DFT results

When CH3O on the (10-15) face of ruthenium precovered by N,N′-dimethylacetamidinate at 2.4 per nm² (1.69 nm² cell, Me-amd: N,N'-dimethylacetamidinate) is calculated with rev-vdW-DF2 (remark: this method missed its lab check on clean surfaces), the formation energy referenced to gas-phase CH4, H2O and H2 is 0.52 eV. We ran HISS on Ge replacing Ga near the interface of an amorphous HfO2 layer on amorphous InGa3Zn2O8 (0.6 Å into the amorphous InGa3Zn2O8 from interface 2, at a site bonded to 4 O, Fermi level at the VBM of amorphous InGa3Zn2O8, against Ge and α-Ga) (remark: one site in one model; includes a wider rearrangement of the stack; not converged with the cell's size; a hybrid's energy for a metal is a doubtful reference; not checked against measurements) and found that its formation energy (q = +1) is -2.17 eV. When Cl at an interstitial site in a-InGaZnO4 (site where it relaxes to chloride at q = -1, with Cl–Zn bonds of 2.42 and 2.45 Å, Fermi level at the CBM, referenced to ½Cl2) is calculated with HSE06 (remark: a learned potential made the glass; not checked against measurements; one site in one model; includes a lasting rearrangement of the glass), the defect formation energy, q = -1 is -0.87 eV. We ran optB88-vdW//rev-vdW-DF2 on Al(CH3)F adsorbed on Al-terminated NiAl(100) (remark: the same calculation in rev-vdW-DF2 missed its lab check) and found that its formation energy relative to Al(s), CH4(g), HF(g) and H2(g) is -2.55 eV. We ran rev-vdW-DF2 on CHCCCHC/Ir(100) (remark: this method missed its lab check) and found that its formation energy w.r.t. CH4(g) + H2(g) is 5.42 eV. We ran optB88-vdW//rev-vdW-DF2 on Si-terminated MnP-type RhSi(011) (axes b < a < c) precovered with 2.5 Cl per nm² with adsorbed atomic Rh (1.58 nm² surface supercell) (remark: the same calculation in rev-vdW-DF2 missed its lab check on clean surfaces) and found that its E_f vs. bulk Rh is 0.55 eV and its change in adsorbate binding energy from the clean surface (positive = weakened, negative = strengthened) is -0.10 eV. We ran optB88-vdW//rev-vdW-DF2 on CNH2 adsorbed on Al/Ru-terminated RuAl(110) (remark: the same calculation in rev-vdW-DF2 missed its lab check) and found that its formation energy referenced to gas-phase CH4, NH3 and H2 is 0.62 eV. We ran optB88-vdW//rev-vdW-DF2 on CCHCHCHC adsorbed on (110)-oriented, Al/Ir-terminated IrAl after predeposition of 15.6 Al atoms per nm² (1.02 nm² surface supercell) (remark: the same calculation in rev-vdW-DF2 missed its lab check on clean surfaces) and found that its formation energy w.r.t. CH4(g) + H2(g) is 5.70 eV and its change in adsorbate binding energy from the clean surface (positive = weakened, negative = strengthened) is -0.06 eV.